DFT results

amorphous SiO2 with 4.1 OH per nm², band of the symmetric N-C stretch of CH3 bonded to N (one mode per cell) at the reacting site after the step O-H* + O-Hf(C5H5)(NMe2)2* → (O)2Hf(C5H5)(NMe2)* + HNMe2 (earlier: HfCp(NMe2)3 binds at O-H and loses NMe2 as HNMe2), 1.5 nm² cell by rev-vdW-DF2 (remark: one small patch, and a learned potential made the glass; the product may have lower forms) => mean length of the stretching bonds 1.472 Å